DFT results

Compound & Case & Functional & Remark & Result \\
\hline
(0001)-oriented wurtzite-phase ZnO, surface-hydroxylated to 5.6 bridging OH groups/nm² & N atom (in C4H12InN2; bonded to 2 C and In, and to Zn of the surface) of the adsorbed product of the step O-H* + In(NMe2)3 → O-In(NMe2)2* + HNMe2, coverage = 0.92/nm2 & HSE06 ΔSCF on r2SCAN+rVV10 geometries & not checked against measurements; the slab has an unscreened polarization field; the product may have lower forms & core-level N 1s binding-energy shift (relative to N bonded to 2 C and In in gaseous In(NMe2)3) -1.95 eV \\
clean Cu(111) surface & N atom (bonded to 2 C and Si, and to Cu of the surface) of intact adsorbed SiH3(NMe2), coverage = 1.14/nm2 & r2SCAN ΔSCF on r2SCAN+rVV10 geometries & not checked against measurements & core-level N 1s binding-energy shift (relative to N bonded to 2 C and Si in gaseous SiH3(NMe2), after adding the adsorbate-free surface's work function) -0.55 eV; initial-state part of the N 1s shift (relative to N bonded to 2 C and Si in gaseous SiH3(NMe2), after adding the adsorbate-free surface's work function) 2.16 eV; final-state (screening) part of the N 1s shift (relative to N bonded to 2 C and Si in gaseous SiH3(NMe2), after adding the adsorbate-free surface's work function) -2.71 eV \\
Si3N4-covered Si(111) & N atom (bonded to 1 H at 1.02 Å and 2 Si at 1.67 to 1.83 Å; 2.8 Å from the defect's centre; 1.1 Å into the amorphous Si3N4 from the interface) at an N vacancy (charge +1; 2.2 Å into the amorphous Si3N4 from the interface) in a stack & HSE06 ΔSCF & atoms' shifts narrowly missed their lab check; one small model of the interface & core-level N 1s binding-energy shift (relative to the mean line inside the amorphous Si3N4 without the defect) 1.62 eV \\